Simulation summary

rev-vdW-DF2 predicts that GeSc2SeTe3 (R3m, no. 160) has a ρ of 5.036 g/cc, a mean nearest-neighbour distance of 2.749 Å, an a-axis length of 3.873 Å, a lattice parameter c of 47.53 Å and an avg. NN distance at the Sc site (6 neighbors) of 3.229 Å.